r2SCAN+rVV10 run on Al(100) on Bi2O2Se(112), coincidence cell 4 finished: shortest nearest-neighbour distance across the interface = 1.79 Å, interface dipole barrier = 0.573 eV